Simulation summary

compound & symmetry & system & method & result \\
\hline
Cs$_2$Ni$_2$W$_3$O$_{12}$ & P2$_1$3 & temperature: 300 & Boltzmann equation in r2SCAN & mean relative phonon linewidth at 300 K (BTE, r2SCAN) 4.87 %; relative coherence contribution to the lattice thermal conductivity at 300 K (BTE, r2SCAN) 54.21 % \\
Nb3MoC3H & P4/mmm & - & r²SCAN & magnetic moment per atom 0.00 μ_B/atom \\